Simulation summary

crystal & space group & method & remark & magnetic moment per atom [μB/atom] \\
\hline
Mg10Hg2B18O39 & Cm & r2SCAN & - & 0.00 \\
W2ReAl2 & Cmmm & r2SCAN & - & 0.00 \\
NiRhAl2 & Fm-3m & PBEsol & - & 0.00 \\
Ca2MgTeO6 & P-1 & HSE06 & - & 0.00 \\
AgGaSi3H2Br3 & P-1 & r2SCAN & - & 0.00 \\
RuP4O11 & P-1 & r²SCAN+rVV10 & - & 0.00 \\
TiGeTe4 & Cmc21 & r²SCAN+D4 & - & 0.00 \\
NaCu5 & P6/mmm & r2SCAN & - & 0.00 \\
SnHPO3 (stannous phosphite) & P-3 & r2SCAN & - & 0.00 \\
Sr2HfO4 & Pbca & r2SCAN & - & 0.00 \\
DyO(NO3) & Aem2 & rev-vdW-DF2 & 4f moments left out & 0.00 \\
RbBaTa2Nb3O9 & P4mm & r2SCAN & - & 0.00 \\
CsPtGa4Ge2 & P4/mmm & r²SCAN+rVV10 & - & 0.00 \\
Ta3Ru8Al3Sn2 & Pm-3m & r2SCAN & - & 0.00 \\
Tl2ZrTeO6 & R3 & r2SCAN & - & 0.00 \\
Be2AsBr & I-42d & r2SCAN & - & 0.00 \\